Computed values

Within r2SCAN meta-GGA, a Te_O center in α-quartz silica in P3₂21 (net magnetization 2 μB (q = +2), 1 μB (q = +1), metastable geometry for q = +2) (remark: this method missed its lab check) is found to have a (2+/+) defect level above the top of the valence band of 0.94 eV and a (2+/+) defect level below the bottom of the conduction band of 5.67 eV.